* GaTaTe<sub>4</sub> (space group Cmc2<sub>1</sub>, orthorhombic): HSE06+D3 net spin moment 0.00 μB/atom
* BaGa2Te4 (space group I-4): r²SCAN+rVV10 net spin moment 0.00 μB/atom
* La2PtO2 (space group P-3m1): r²SCAN net spin moment 0.00 μB/atom
* Pb<sub>2</sub>GeS<sub>4</sub> (space group Ibam, orthorhombic): r²SCAN net spin moment 0.00 μB/atom
* PrPdSb (space group P-6m2, hexagonal): r²SCAN (remark: 4f moments left out) net spin moment 0.00 μB/atom
* NiSc2N2 (space group I4/mmm): r²SCAN net spin moment 0.00 μB/atom
* Sn<sub>3</sub>PI<sub>3</sub> (space group R3m, rhombohedral): r²SCAN+rVV10 net spin moment 0.00 μB/atom
* Zr<sub>3</sub>Pb (space group Cmcm, orthorhombic): r²SCAN net spin moment 0.00 μB/atom